Q: What does transition-state theory on r2SCAN+rVV10 give for the etch step (*O)2SiF2 + Cl2(g) → (*O)SiClF2 + *OCl (Cl2 breaking the Si-O back bond) on amorphous SiO2 with 4.1×10¹⁴ F atoms/cm² (site with one Si atom initially bonded to two F (1.56, 1.58 Å) and two O (1.60, 1.61 Å), 1.45 nm² surface cell) (remark: this method missed its lab check on barriers; a lower path may exist; one patch of a glass that a learned potential made; one site of one small amorphous model; the surface is metastable, as it has a lower form)?
A: The log10 of the rate of crossing the barrier in s⁻¹ (from the gas at 1 Torr, per free site, 25 °C) is -41.9, the log10 of the rate of crossing the barrier in s⁻¹ (from the gas at 1 Torr, per free site, 250 °C) is -22.9, the log10 of the rate of crossing the barrier in s⁻¹ (from the gas at 1 Torr, per free site, 600 °C) is -12.6, the log10 of the rate constant of crossing the barrier in s⁻¹ (from the adsorbed state, 25 °C) is -37.6, the log10 of the rate constant of crossing the barrier in s⁻¹ (from the adsorbed state, 250 °C) is -16.3 and the log10 of the rate constant of crossing the barrier in s⁻¹ (from the adsorbed state, 600 °C) is -4.9.